| Formula | Symmetry | System | Theory | Result |
|---|---|---|---|---|
| As2 Cs1 Sn1 Zn4 | P4/mmm, #123 | wavelength: 633, thickness: 10 | DFT (r2SCAN) | yellowness b* -8; chroma C* 9; share of sunlight that a flat surface absorbs 59 %; share of daylight that a film 10 nm thick passes 37 %; width of the hyperbolic range of photon energy 0.81 eV |
| Sb2Te3 | P-3m1 | - | DFT (r2SCAN) | mean electron effective mass 0.15 m_e |
| La1 Ni1 | Cmcm, #63 | - | DFT (r2SCAN) | density 7.22 g/cm³; energy above competing phases -16 meV/atom; cohesive energy 4.56 eV/atom; states at Fermi level 0.79 per eV per atom |
| KAuSe2 | P4/mbm | - | hybrid DFT (HSE06) | theoretical least direct gap 1.90 eV; theoretical band gap with spin-orbit coupling 1.60 eV |
| L12 ZrRh$_{3}$ | - | - | r2SCAN, from the Fermi surface | mean plasma frequency 6.07 eV |
| Li2MoF5 | C2/m | - | r2SCAN+U | largest atomic moment 1.73 μB; magnetisation 0.00 T; lead of parallel spins over the best other order -30 meV per magnetic atom |
| ThGeTe4 | Cmc21 | - | a calculation of effective masses (r2SCAN on HSE06+D3's structure, without spin-orbit coupling) | hole mass in the lightest direction 1.04 mₑ; hole mass in the heaviest direction 1.31 mₑ; holes' distance to the next band at their edge 0.25 eV; electrons' least distance to the next band, among the states near their edge 0.00 eV; holes' least distance to the next band, among the states near their edge 0.17 eV |
| Bi2 I2 Sn1 | R$\bar{3}$m, #166 | - | vdW-DF3-opt2 | density 6.75 g/cm³; energy above competing phases 47 meV/atom |